DFT results

formula  symmetry  theory  lowest zone-centre optic mode frequency (negative when imaginary) [cm-1]
La2 Sn2 Sr1  P4/mbm, no. 127  GGA-PBEsol  15.93
Bi2 Ge2 S5  P-3m1, no. 164  rVV10  -88.57
CdHg2S2Se  Cmc21  PET-MAD-S 1.6 (machine-learned potential)  23.30
Mo1 N4 W3  Pmn21, no. 31  GGA-PBEsol  58.41